{"compound": "InGa₄Sb₅", "space_group": "Imm2, No. 44", "method": "r2SCAN", "shear modulus of elasticity [GPa]": 32, "Young's modulus (Y) [GPa]": 79}
{"compound": "Fe₃CoGa", "space_group": "R3̄m, No. 166", "method": "r2SCAN", "shear modulus of elasticity [GPa]": 75, "Young's modulus (Y) [GPa]": 195}
{"compound": "La4PtTe3", "space_group": "Cmmm", "method": "r2SCAN", "shear modulus of elasticity [GPa]": 26, "Young's modulus (Y) [GPa]": 67}
{"compound": "CaPdGa", "space_group": "Pnma", "method": "r2SCAN", "shear modulus of elasticity [GPa]": 15, "Young's modulus (Y) [GPa]": 42}
{"compound": "Ti₅CuGa₃", "space_group": "P6₃/mcm, No. 193", "method": "r2SCAN", "shear modulus of elasticity [GPa]": 77, "Young's modulus (Y) [GPa]": 192}
{"compound": "LaIrAl₄", "space_group": "Pmma, No. 51", "method": "r2SCAN", "shear modulus of elasticity [GPa]": 63.6, "Young's modulus (Y) [GPa]": 157}
{"compound": "PbGeO₃ (lead metagermanate)", "space_group": "R3̄, No. 148", "method": "r2SCAN", "shear modulus of elasticity [GPa]": 23, "Young's modulus (Y) [GPa]": 57}
{"compound": "AgCd₂AlSe₄", "space_group": "I4̄2m, No. 121", "method": "r²SCAN+rVV10", "shear modulus of elasticity [GPa]": 16, "Young's modulus (Y) [GPa]": 43}
{"compound": "Li₂Fe₃F₈", "space_group": "P4₃32, No. 212", "method": "r²SCAN+U", "shear modulus of elasticity [GPa]": 20, "Young's modulus (Y) [GPa]": 53}
{"compound": "Cd₄Te₂SeS", "space_group": "I4̄, No. 82", "method": "r²SCAN+rVV10", "shear modulus of elasticity [GPa]": 14, "Young's modulus (Y) [GPa]": 40}
{"compound": "fcc palladium", "method": "r2SCAN", "shear modulus of elasticity [GPa]": 58, "Young's modulus (Y) [GPa]": 156, "measured": "shear modulus 44 GPa (fcc), Young's modulus 124 GPa (298 K)"}
{"compound": "Y₄CN", "space_group": "Imma, No. 74", "method": "r2SCAN", "shear modulus of elasticity [GPa]": 46, "Young's modulus (Y) [GPa]": 116}
{"compound": "ZrSnTe4", "space_group": "P2/m", "method": "r2SCAN", "shear modulus of elasticity [GPa]": 9, "Young's modulus (Y) [GPa]": 22}
{"compound": "guyanaite (chromium oxide hydroxide)", "space_group": "Pmn2₁, No. 31", "method": "r²SCAN+U", "shear modulus of elasticity [GPa]": 115, "Young's modulus (Y) [GPa]": 286}
{"compound": "MgMn₂Rh₂O₈", "space_group": "Imm2, No. 44", "method": "r²SCAN+U", "shear modulus of elasticity [GPa]": 59, "Young's modulus (Y) [GPa]": 154}
{"compound": "Cd₄ZnSe₅", "space_group": "R3m, No. 160", "method": "r²SCAN+rVV10", "shear modulus of elasticity [GPa]": 16, "Young's modulus (Y) [GPa]": 44}
{"compound": "spinel Y₂CdTe₄", "method": "r2SCAN", "shear modulus of elasticity [GPa]": 15, "Young's modulus (Y) [GPa]": 40}
{"compound": "Tl₄Pb₄Sn", "space_group": "I4/mmm, No. 139", "method": "r²SCAN+rVV10", "shear modulus of elasticity [GPa]": 8, "Young's modulus (Y) [GPa]": 24}
{"compound": "Ba₄HfO₆", "space_group": "R3̄c, No. 167", "method": "r2SCAN", "shear modulus of elasticity [GPa]": 40, "Young's modulus (Y) [GPa]": 102}
{"compound": "antifluorite dirubidium oxide", "method": "r²SCAN+rVV10", "shear modulus of elasticity [GPa]": 12, "Young's modulus (Y) [GPa]": 31}
{"compound": "MnFeAl", "space_group": "P4/nmm, No. 129", "method": "r2SCAN", "shear modulus of elasticity [GPa]": 58, "Young's modulus (Y) [GPa]": 148}
{"compound": "Ba₈La", "space_group": "I4/mmm, No. 139", "method": "r2SCAN", "shear modulus of elasticity [GPa]": 5, "Young's modulus (Y) [GPa]": 13}
{"compound": "SrCaCd", "space_group": "P4/nmm, No. 129", "method": "r²SCAN+rVV10", "shear modulus of elasticity [GPa]": 14, "Young's modulus (Y) [GPa]": 34}
{"compound": "Ca₂Ga₄Si₅O₁₈", "space_group": "Cccm, No. 66", "method": "r2SCAN", "shear modulus of elasticity [GPa]": 43, "Young's modulus (Y) [GPa]": 115}